Relaxed structures from a DFT study of the reaction CH2* → CH* + H* (decomposition of an adsorbed fragment; the group's H moves to a surface Ge atom that is two bonds from its site) bridging the two atoms of one dimer (Ge and Ge) on otherwise clean Ge(001)-2×1

They can include metastable forms and reference structures, such as a clean host or a free molecule. Learned potentials proposed many of the starting structures, and made any amorphous part.

A slab (CGe112H34), relaxed in r2SCAN+rVV10 with the first 64 atoms held:
147
Lattice="16.001 0 0 0 16.001 0 0 0 25" pbc="T T F"
H 2 0.829 6
H 6 0.829 6
H 10.001 0.829 6
H 14.001 0.829 6
H 2 3.171 6
H 6 3.171 6
H 10.001 3.171 6
H 14.001 3.171 6
H 2 4.829 6
H 6 4.829 6
H 10.001 4.829 6
H 14.001 4.829 6
H 2 7.171 6
H 6 7.171 6
H 10.001 7.171 6
H 14.001 7.171 6
H 2 8.83 6
H 6 8.83 6
H 10.001 8.83 6
H 14.001 8.83 6
H 2 11.172 6
H 6 11.172 6
H 10.001 11.172 6
H 14.001 11.172 6
H 2 12.83 6
H 6 12.83 6
H 10.001 12.83 6
H 14.001 12.83 6
H 2 15.172 6
H 6 15.172 6
H 10.001 15.172 6
H 14.001 15.172 6
Ge 2 2 7
Ge 6 2 7
Ge 10.001 2 7
Ge 14.001 2 7
Ge 2 6 7
Ge 6 6 7
Ge 10.001 6 7
Ge 14.001 6 7
Ge 2 10.001 7
Ge 6 10.001 7
Ge 10.001 10.001 7
Ge 14.001 10.001 7
Ge 2 14.001 7
Ge 6 14.001 7
Ge 10.001 14.001 7
Ge 14.001 14.001 7
Ge 0 2 8.414
Ge 4 2 8.414
Ge 8.001 2 8.414
Ge 12.001 2 8.414
Ge 0 6 8.414
Ge 4 6 8.414
Ge 8.001 6 8.414
Ge 12.001 6 8.414
Ge 0 10.001 8.414
Ge 4 10.001 8.414
Ge 8.001 10.001 8.414
Ge 12.001 10.001 8.414
Ge 0 14.001 8.414
Ge 4 14.001 8.414
Ge 8.001 14.001 8.414
Ge 12.001 14.001 8.414
Ge 4.019 0 9.825
Ge 7.945 0 9.826
Ge 15.943 -0.001 9.821
Ge 4.06 3.998 9.821
Ge 7.978 3.999 9.818
Ge 12.044 4.001 9.823
Ge 15.987 3.999 9.823
Ge 4.02 7.999 9.824
Ge 7.952 8.002 9.832
Ge 12.015 8.004 9.828
Ge 15.943 8 9.821
Ge 4.056 12.005 9.812
Ge 7.997 11.998 9.832
Ge 12.048 11.996 9.834
Ge 15.992 12.005 9.817
Ge 12.016 15.999 9.821
Ge 1.971 0.001 11.142
Ge 9.981 0.002 11.149
Ge 2.031 4.001 11.144
Ge 10.011 4.008 11.147
Ge 1.973 8 11.141
Ge 2.033 12.005 11.14
Ge 9.983 8.014 11.173
Ge 10.027 11.966 11.193
Ge 5.975 0.006 11.331
Ge 6.023 3.99 11.324
Ge 14.021 4 11.314
Ge 5.979 7.997 11.328
Ge 13.977 8.012 11.325
Ge 6.02 12.019 11.303
Ge 14.035 12.015 11.31
Ge 13.974 15.997 11.32
Ge 2 2 12.532
Ge 9.953 2.006 12.521
Ge 2.002 6.002 12.534
Ge 9.977 6.008 12.526
Ge 2.006 10.003 12.524
Ge 2 14.003 12.533
Ge 9.997 14 12.539
Ge 10.029 9.97 12.629
Ge 5.97 10.027 12.747
Ge 6.013 1.996 12.802
Ge 14.015 2 12.772
Ge 6.005 5.989 12.781
Ge 14.017 5.995 12.769
Ge 14.032 10.028 12.765
Ge 5.999 14.003 12.784
Ge 14.001 14.004 12.788
Ge 0.088 1.869 14.129
Ge 8.109 1.887 14.125
Ge 11.909 2.032 14.074
Ge 3.916 2.131 14.122
Ge 3.92 5.867 14.123
Ge 11.903 5.918 14.059
Ge 8.098 5.986 14.098
Ge 0.089 6.131 14.127
Ge 0.099 9.877 14.113
Ge 8.012 9.954 14.13
Ge 3.912 10.138 14.116
Ge 11.986 10.173 14.149
Ge 3.916 13.874 14.125
Ge 11.916 13.862 14.134
Ge 0.086 14.13 14.127
Ge 8.083 14.134 14.126
Ge 3.015 0.003 14.912
Ge 0.986 4 14.913
Ge 3.026 8.002 14.903
Ge 0.993 12.004 14.911
Ge 8.987 12.027 14.941
Ge 10.958 15.955 14.921
Ge 11.503 8.023 15.207
Ge 8.68 3.95 15.318
Ge 11.196 3.978 15.403
Ge 8.247 7.937 15.597
Ge 8.579 0.007 15.735
Ge 3.377 3.999 15.738
Ge 0.629 8.009 15.733
Ge 3.383 12.003 15.739
Ge 0.623 15.998 15.742
Ge 11.384 12.018 15.763
C 10.004 8.344 16.224
H 10.034 9.325 16.705
H 8.168 3.987 16.768
